Calculated properties

With WC, we obtain for a neutral S-on-Te antisite in Si2TeS3 (C2) (36-atom cell, from the pure elements) (remark: doubtful: it includes the strain energy of another functional's geometry) a defect formation enthalpy ΔHf of -0.84 eV. Calculations on a neutral Ca-on-Li antisite defect (next to 3 Li and 3 Si) in CaLi4MgSi2 (R3m, #160) (32-atom cell, from the pure elements) with GGA-PBE (remark: doubtful: it includes the strain energy of another functional's geometry) yield a defect formation enthalpy ΔHf of 0.39 eV. Calculations on a neutral Si vacancy (next to 3 As and 1 P) in Be2Si2As3P (Pm) (32-atom cell, from the pure elements) with MACE-MPA-0 (machine-learned potential) yield a defect formation enthalpy ΔHf of 2.11 eV. Calculations on a neutral Ge-on-Si antisite defect in Ge3Ru4Si (R3, #146) (32-atom cell, from the pure elements) with SCAN (remark: doubtful: it includes the strain energy of another functional's geometry) yield a defect formation enthalpy ΔHf of 0.55 eV. With GGA-PBE, we obtain for a neutral In-on-Cd antisite defect in cubic spinel cadmium indate (28-atom cell, from the pure elements) a defect formation enthalpy ΔHf of -0.44 eV. Calculations on a neutral Ga-on-In antisite defect in GaInS3 (R32, #155) (30-atom cell, from the pure elements) with GGA-PBE yield a defect formation enthalpy ΔHf of 0.13 eV. Calculations on a neutral S interstitial in CdZnP2S6 (C2) (30-atom cell, from the pure elements) with PBE+D3(BJ) yield a defect formation enthalpy ΔHf of 1.67 eV. With vdW-DF-cx, we obtain for a neutral Sb vacancy in rhombohedral antimony selenide (35-atom cell, Se-rich) (remark: doubtful: it includes the strain energy of another functional's geometry) a defect formation enthalpy ΔHf of 0.95 eV. Calculations on a neutral Si-on-Fe antisite in epsilon-FeSi (P213) (32-atom cell, Fe-rich) with PET-OMat-S (machine-learned potential) yield a defect formation enthalpy ΔHf of 2.60 eV. Calculations on a neutral Si vacancy in C2SiSn (P3m1, #156) (36-atom cell, from the pure elements) with PBE+D3 (remark: doubtful: it includes the strain energy of another functional's geometry) yield a defect formation enthalpy ΔHf of 7.09 eV. With GGA-PBEsol, we obtain for a neutral Pb vacancy in O6Pb2ScTa (Amm2, #38) (30-atom cell, from the pure elements) a defect formation enthalpy ΔHf of 3.94 eV. Calculations on a neutral Al vacancy (site 4 of 6) in Al6As5Sb (P3m1, #156) (36-atom cell, from the pure elements) with revPBE+D3(BJ) (remark: doubtful: it includes the strain energy of another functional's geometry) yield a defect formation enthalpy ΔHf of 3.61 eV.